gas-phase reaction Ca(O2CH)2⁻ → Ca(O2CH) + O2CH⁻ | ωB97M-V//ωB97X-D3(BJ) (remark: not checked against measurements) | ΔE_diss(0 K): 2.52 eV
Li2BaSi in Pmmn, r2SCAN-relaxed structure, a < c < b | r2SCAN + spin-orbit coupling (remark: its Fermi surface is small, so slight doping could change this greatly) | areal ballistic conductance for transport normal to the (111) plane: 0.0376 ×10¹⁵ S/m²
Si2N2O in Cmc21, Si-site P adjacent to an interstitial H atom (P_Si–H_i), defect charge of 0 | r²SCAN | net Bader charge of one nitrogen atom located 4.2 Å from the centre of the defect: -2.31 e
h-BN in P63/mmc, vacancy of B next to interstitial H, at the measured lattice, charge -1, spin 1/2, about C2v symmetry, nucleus: B with 3 N at 1.39 to 1.47 Å, 1.39 Å from the atom with the most spin, mean of 2 alike | HSE (remark: in a test radical the isotropic part was over 25% off the all-electron value) | a_iso(¹¹B): -9.23 MHz | ¹¹B anisotropic hyperfine constant b (A∥ = a + 2b): 3.23 MHz